A neutral Zn-on-Mg antisite defect in Mg3ZnO4 (P-43m) (32-atom supercell, referenced to the pure elements) was studied in PBEsol, where its defect formation enthalpy ΔH_f equals 2.3 eV. A neutral Pt vacancy (site 1 of 3) in Pt5Cu3 (R-3m) (supercell of 32 atoms, under copper-rich conditions) was studied in r2SCAN+SOC (remark: doubtful), where its defect formation enthalpy ΔH_f equals 1.2 eV. A neutral Ti vacancy (14-fold site) in Ti3Co (Cmcm) (24-atom cell, Co-rich) was studied in r2SCAN+rVV10, where its defect formation enthalpy ΔH_f equals 2.6 eV. Within PBEsol, a neutral Be vacancy in NaBe4As3 (P4/mmm) (64-atom supercell, referenced to the pure elements) is found to have a defect formation enthalpy ΔH_f of 0.8 eV. A neutral N vacancy (5-fold site) in Ca2VN3 (Cmc2_1) (36-atom supercell, referenced to the pure elements) was studied in r2SCAN+rVV10 (remark: doubtful: it includes the strain energy of another functional's geometry), where its defect formation enthalpy ΔH_f equals 3.6 eV. Within LDA, a neutral Se vacancy (site 1 of 2) in InGa3Te2Se2 (R3m) (32-atom cell, from the pure elements) (remark: doubtful: it includes the strain energy of another functional's geometry) is found to have a defect formation enthalpy ΔH_f of 2.3 eV. A neutral Zn vacancy (site 1 of 3) in MgZnO2 (Pmm2) (32-atom supercell, referenced to the pure elements) was studied in SevenNet-0 (machine-learned potential), where its defect formation enthalpy ΔH_f equals 5.7 eV. A neutral Co-on-Sc antisite defect in Sc2Co3Si (P6_3/mmc) (36-atom supercell, referenced to the pure elements) was studied in r2SCAN, where its defect formation enthalpy ΔH_f equals 0.8 eV. A neutral Hg vacancy (site 1 of 3) in Cd2Hg3STe4 (Cm) (30-atom cell, from the pure elements) was studied in LDA (remark: doubtful: it includes the strain energy of another functional's geometry), where its defect formation enthalpy ΔH_f equals 1.7 eV. A neutral Pt vacancy in TiPt (P4/mmm) (supercell of 32 atoms, under titanium-rich conditions) was studied in r2SCAN, where its defect formation enthalpy ΔH_f equals 1.5 eV. Within LAK, a neutral Sn vacancy (7-fold site) in Pt3Sn4 (R-3m) (supercell of 28 atoms, under tin-rich conditions) (remark: doubtful: it includes the strain energy of another functional's geometry) is found to have a defect formation enthalpy ΔH_f of 0.2 eV. Within r2SCAN+D4, a neutral Se vacancy (site 1 of 2) in In2Ga2S3Se3 (C2) (30-atom supercell, referenced to the pure elements) (remark: doubtful: it includes the strain energy of another functional's geometry) is found to have a defect formation enthalpy ΔH_f of 2.7 eV. A neutral Pd-on-Al antisite defect in Y3PdNiCuAl3 (P3) (27-atom supercell, referenced to the pure elements) was studied in HSE06 (remark: doubtful: it includes the strain energy of another functional's geometry), where its defect formation enthalpy ΔH_f equals -0.3 eV. Within PBEsol, a neutral Ge vacancy (site 6 of 6) in SnGe6Si (Cm) (32-atom supercell, referenced to the pure elements) is found to have a defect formation enthalpy ΔH_f of 2.3 eV. A neutral Cu interstitial in CuAsSe (Pnma) (24-atom cell, from the pure elements) was studied in PET-OMat-S (machine-learned potential), where its defect formation enthalpy ΔH_f equals 1.1 eV. A neutral Ge vacancy (next to 2 Si and 2 Sn) in Sn5Ge4Si3 (Pm) (24-atom cell, from the pure elements) was studied in PET-OMat-S (machine-learned potential), where its defect formation enthalpy ΔH_f equals 1.3 eV.